[r²SCAN] LuNiGe(101) surface (Pnma), ISPIN = 1: surface formation energy = 1.36 J/m²
[r2SCAN+rVV10] AcNbO4(101) surface (I4_1/a): surface formation energy = 1.18 J/m²
[r²SCAN] Pt8Zn(11-20) surface (R-3): surface formation energy = 1.86 J/m²
[r²SCAN] ZrGaAlGe (I-4m2), (001) surface: surface formation energy = 0.98 J/m²